Calculated properties

| Formula | Symmetry | System | Method | Result |
|---|---|---|---|---|
| LaAlTe2 | Pm | - | PET-OMAD-S (machine-learned potential) | modulus of rigidity (Hill average) 25.93 GPa; Hill-averaged Young's modulus 65.89 GPa; Voigt-Reuss-Hill Poisson ratio ν_VRH 0.271; polycrystalline longitudinal elastic wave velocity vl 3.660 km s⁻¹; transverse wave speed cT in a polycrystalline solid 2.053 km s⁻¹; Debye temperature from elastic constants 222.9 K |
| Ni2ZnHgGa2 | No. 47 | 1 + 1 superlattice | PET-OMat-S (machine-learned potential) | modulus of rigidity (Hill average) 32.00 GPa; Hill-averaged Young's modulus 86.13 GPa; highest zone-center phonon frequency of the computed cell 262.1 1/cm; Voigt-Reuss-Hill Poisson ratio ν_VRH 0.346; polycrystalline longitudinal elastic wave velocity vl 3.941 km s⁻¹; transverse wave speed cT in a polycrystalline solid 1.914 km s⁻¹ |
| Hg4SeTe3 | No. 156 | - | SevenNet-l3i5+D3(BJ) (machine-learned potential) | modulus of rigidity (Hill average) 7.97 GPa; Hill-averaged Young's modulus 22.38 GPa; elastic stiffness coefficient c11 49.38 GPa; elastic stiffness coefficient c12 38.69 GPa; elastic stiffness coefficient c13 27.56 GPa; elastic stiffness coefficient c33 65.03 GPa |
| Cr2Rh | Fd-3m | - | PET-OMat-S (machine-learned potential) | modulus of rigidity (Hill average) 107.9 GPa; Hill-averaged Young's modulus 279.6 GPa; elastic stiffness coefficient c11 356.3 GPa; elastic stiffness coefficient c12 163.9 GPa; elastic stiffness coefficient c44 116.5 GPa; Voigt-Reuss-Hill Poisson ratio ν_VRH 0.296 |
| InGa3PNAs2 | No. 6 | 2 + 2 superlattice | PET-OMat-S (machine-learned potential) | modulus of rigidity (Hill average) 36.24 GPa; Hill-averaged Young's modulus 92.73 GPa; Voigt-Reuss-Hill Poisson ratio ν_VRH 0.279; empirical-model Hv 5.472 GPa; polycrystalline longitudinal elastic wave velocity vl 4.785 km s⁻¹; transverse wave speed cT in a polycrystalline solid 2.648 km s⁻¹ |
| TaTiW2 | No. 51 | 2 + 2 superlattice | PET-MAD-S 1.6 (machine-learned potential) | modulus of rigidity (Hill average) 41.18 GPa; Hill-averaged Young's modulus 115.4 GPa; Voigt-Reuss-Hill Poisson ratio ν_VRH 0.401; polycrystalline longitudinal elastic wave velocity vl 4.064 km s⁻¹; transverse wave speed cT in a polycrystalline solid 1.655 km s⁻¹; Debye temperature from elastic constants 219.3 K |
| TaNbN2 | No. 25 | 1 + 1 superlattice | SevenNet-0 (machine-learned potential) | modulus of rigidity (Hill average) 79.15 GPa; Hill-averaged Young's modulus 217.5 GPa; Voigt-Reuss-Hill Poisson ratio ν_VRH 0.374; polycrystalline longitudinal elastic wave velocity vl 6.042 km s⁻¹; transverse wave speed cT in a polycrystalline solid 2.713 km s⁻¹; Debye temperature from elastic constants 401.9 K |
| MoCoRhGa | No. 129 | 1 + 1 superlattice | PET-OMat-S (machine-learned potential) | modulus of rigidity (Hill average) 51.73 GPa; Hill-averaged Young's modulus 143.1 GPa; Voigt-Reuss-Hill Poisson ratio ν_VRH 0.383; polycrystalline longitudinal elastic wave velocity vl 5.212 km s⁻¹; transverse wave speed cT in a polycrystalline solid 2.272 km s⁻¹; Debye temperature from elastic constants 320.3 K |